| Compound | System | Functional | Remark | Quadrupole coupling C_Q of ⁷¹Ga [MHz] |
|---|---|---|---|---|
| amorphous Ga-Zn mixed oxide with a molar Ga-to-Zn ratio of 5:1 | Ga atom (bonded to 5 O at 1.89 to 2.08 Å), defect-free, melt-quenched sample 8 | LAK on r²SCAN geometries | such values missed their lab check; a learned potential made the glass | 18.8 |